r2SCAN, Reuss's bound at 300 K gives BaCu2S2 in #164 a Reuss bulk modulus at 300 K by r2SCAN of 62 GPa. r2SCAN, Reuss's bound at 300 K predicts that cubic NiP2 in #205 has a Reuss bulk modulus at 300 K by r2SCAN of 150.3 GPa. r2SCAN, Reuss's bound at 300 K predicts that SrZn2Ge2O7 in #63 has a Reuss bulk modulus at 300 K by r2SCAN of 88.2 GPa. r2SCAN, Reuss's bound at 300 K predicts that ScReB2 in Pnma has a Reuss bulk modulus at 300 K by r2SCAN of 227.7 GPa. r2SCAN, Reuss's bound at 300 K gives LiScHf2N4 in #119 a Reuss bulk modulus at 300 K by r2SCAN of 204 GPa. r2SCAN, Reuss's bound at 300 K gives La2Ir3Al9 in #63 a Reuss bulk modulus at 300 K by r2SCAN of 123.3 GPa. r2SCAN, Reuss's bound at 300 K gives HfMoAl in Cmcm a Reuss bulk modulus at 300 K by r2SCAN of 155.8 GPa. r2SCAN, Reuss's bound at 300 K gives AlGe3Si6 in #119 a Reuss bulk modulus at 300 K by r2SCAN of 81 GPa. r2SCAN, Reuss's bound at 300 K gives KLaO2 in R-3m a Reuss bulk modulus at 300 K by r2SCAN of 63 GPa. r2SCAN, Reuss's bound at 300 K gives Be2SiS4 in #121 a Reuss bulk modulus at 300 K by r2SCAN of 64 GPa. r2SCAN, Reuss's bound at 300 K gives YAl2C2 in #164 a Reuss bulk modulus at 300 K by r2SCAN of 151 GPa. r2SCAN, Reuss's bound at 300 K predicts that α-Ta2C in #164 has a Reuss bulk modulus at 300 K by r2SCAN of 267 GPa. r2SCAN, Reuss's bound at 300 K gives DyPdGa2 in #63 a Reuss bulk modulus at 300 K by r2SCAN of 102.7 GPa. r2SCAN, Reuss's bound at 300 K gives SrHCl in #129 a Reuss bulk modulus at 300 K by r2SCAN of 38 GPa.